Simulation summary

formula  space group  case  method  remark  energy of formation [eV]
BaMn2Sb2  I4/mmm  neutral Sb vacancy, 25-atom cell, from the pure elements  r²SCAN  -  3.0
RuO2  P42/mnm  neutral H interstitial, 24-atom cell, O-rich  GGA-PBE  doubtful: it includes the strain energy of another functional's geometry  0.0
Hf3ZrO8  P1  neutral Hf vacancy (site 1 of 3), 36-atom cell, from the pure elements  GGA-PBEsol  -  17.6
tetragonal Mg6HgSn  P4/mmm  neutral mercury-on-tin antisite defect, 32-atom cell, μi = μi(pure element)  GGA-PBE  doubtful  0.0